Computed values

gaseous CrO2(NMe2)2 (name: bis(dimethylamido)dioxochromium) was studied in binary-encounter-Bethe (BEB) theory on G0W0 levels//ωB97X-D3(BJ) (remark: not checked against measurements), where its electron collisional ionisation rate coefficient in a Maxwellian plasma with kT_e = 2 eV equals 6e-16 m³/s, its electron collisional ionisation rate coefficient in a Maxwellian plasma with kT_e = 3 eV equals 4.5e-15 m³/s, its electron collisional ionisation rate coefficient in a Maxwellian plasma with kT_e = 5 eV equals 2.9e-14 m³/s and its electron collisional ionisation rate coefficient in a Maxwellian plasma with kT_e = 10 eV equals 1.5e-13 m³/s.

gaseous SnHI3 (name: hydridotriiodotin) was studied in binary-encounter-Bethe (BEB) theory on G0W0 levels//ωB97X-D3(BJ) (remark: not checked against measurements), where its electron collisional ionisation rate coefficient in a Maxwellian plasma with kT_e = 2 eV equals 1.1e-15 m³/s, its electron collisional ionisation rate coefficient in a Maxwellian plasma with kT_e = 3 eV equals 8e-15 m³/s, its electron collisional ionisation rate coefficient in a Maxwellian plasma with kT_e = 5 eV equals 4.5e-14 m³/s and its electron collisional ionisation rate coefficient in a Maxwellian plasma with kT_e = 10 eV equals 1.9e-13 m³/s.

gaseous GaHMeCl (name: chlorohydrido(methyl)gallium) was studied in binary-encounter-Bethe (BEB) theory on G0W0 levels//ωB97X-D3(BJ) (remark: not checked against measurements), where its electron collisional ionisation rate coefficient in a Maxwellian plasma with kT_e = 2 eV equals 2e-16 m³/s, its electron collisional ionisation rate coefficient in a Maxwellian plasma with kT_e = 3 eV equals 1.9e-15 m³/s, its electron collisional ionisation rate coefficient in a Maxwellian plasma with kT_e = 5 eV equals 1.3e-14 m³/s and its electron collisional ionisation rate coefficient in a Maxwellian plasma with kT_e = 10 eV equals 7.1e-14 m³/s.

Within binary-encounter-Bethe (BEB) theory on G0W0 levels//ωB97X-D3(BJ), gaseous AlMeBr2 (name: dibromo(methyl)aluminium) (remark: not checked against measurements) is found to have an electron collisional ionisation rate coefficient in a Maxwellian plasma with kT_e = 2 eV of 3.8e-16 m³/s, an electron collisional ionisation rate coefficient in a Maxwellian plasma with kT_e = 3 eV of 3.4e-15 m³/s, an electron collisional ionisation rate coefficient in a Maxwellian plasma with kT_e = 5 eV of 2.3e-14 m³/s and an electron collisional ionisation rate coefficient in a Maxwellian plasma with kT_e = 10 eV of 1.1e-13 m³/s.

gaseous GeCl3(OEt) (name: trichloro(ethoxy)germane) was studied in binary-encounter-Bethe (BEB) theory on G0W0 levels//ωB97X-D3(BJ) (remark: not checked against measurements), where its electron collisional ionisation rate coefficient in a Maxwellian plasma with kT_e = 2 eV equals 2.6e-16 m³/s, its electron collisional ionisation rate coefficient in a Maxwellian plasma with kT_e = 3 eV equals 2.8e-15 m³/s, its electron collisional ionisation rate coefficient in a Maxwellian plasma with kT_e = 5 eV equals 2.2e-14 m³/s and its electron collisional ionisation rate coefficient in a Maxwellian plasma with kT_e = 10 eV equals 1.3e-13 m³/s.

gaseous GaOF (name: fluorooxogallium) was studied in binary-encounter-Bethe (BEB) theory on G0W0 levels//ωB97X-D3(BJ) (remark: not checked against measurements), where its electron collisional ionisation rate coefficient in a Maxwellian plasma with kT_e = 2 eV equals 9.8e-17 m³/s, its electron collisional ionisation rate coefficient in a Maxwellian plasma with kT_e = 3 eV equals 8.9e-16 m³/s, its electron collisional ionisation rate coefficient in a Maxwellian plasma with kT_e = 5 eV equals 6.2e-15 m³/s and its electron collisional ionisation rate coefficient in a Maxwellian plasma with kT_e = 10 eV equals 3.4e-14 m³/s.

Within binary-encounter-Bethe (BEB) theory on G0W0 levels//ωB97X-D3(BJ), gaseous HNEt2 (name: diethylamine) (remark: not checked against measurements) is found to have an electron collisional ionisation rate coefficient in a Maxwellian plasma with kT_e = 2 eV of 3.1e-16 m³/s, an electron collisional ionisation rate coefficient in a Maxwellian plasma with kT_e = 3 eV of 2.6e-15 m³/s, an electron collisional ionisation rate coefficient in a Maxwellian plasma with kT_e = 5 eV of 1.8e-14 m³/s and an electron collisional ionisation rate coefficient in a Maxwellian plasma with kT_e = 10 eV of 9.7e-14 m³/s.

gaseous BMe2(PH3) (name: dimethyl(phosphine)boron) was studied in binary-encounter-Bethe (BEB) theory on G0W0 levels//ωB97X-D3(BJ) (remark: not checked against measurements), where its electron collisional ionisation rate coefficient in a Maxwellian plasma with kT_e = 2 eV equals 1.3e-15 m³/s, its electron collisional ionisation rate coefficient in a Maxwellian plasma with kT_e = 3 eV equals 6e-15 m³/s, its electron collisional ionisation rate coefficient in a Maxwellian plasma with kT_e = 5 eV equals 2.8e-14 m³/s and its electron collisional ionisation rate coefficient in a Maxwellian plasma with kT_e = 10 eV equals 1.2e-13 m³/s.